Formula	System	Functional	Remark	Fermi level above the 4H-SiC VBM at which charge states 0 and -1 have equal formation energy [eV]
interstitial H near the interface of SiO2 on 4H-SiC(11-20)	1.8 Å into the amorphous SiO2 from interface 1, bonded to 1 O at charge +1, bonded to 1 O at charge -1	TASK	one site in one model; a metastable level in HSE06; the H stays a proton, with its electrons on the stack's own atoms; the same calculation in HSE06 missed its lab check	1.16